PBEsol ΔSCF on r²SCAN geometries gives Ba on Hf's site next to F on O's site in monoclinic HfO2 (P21/c) (charge -1, on the O site with 3 Hf at 2.04 to 2.14 Å, atom: Ba with 6 O at 2.36 to 2.60 Å and 1 F at 2.42 Å, part of the defect) (remark: such values missed their lab check, which had only other elements) a core-level Ba 3d binding-energy shift (relative to Ba on Hf's site at charge -2) of 0.49 eV.